DFT results

## InGeTe₃ (space group R3̄), 2D slab, 2-layer
HSE06+D3 results
ionization energy: 5.7 eV

## Sn₅GeSe₆ (space group C2/m), (010) surface plane, 6.2 Å slab
r2SCAN meta-GGA results
computed band gap: 0.0 eV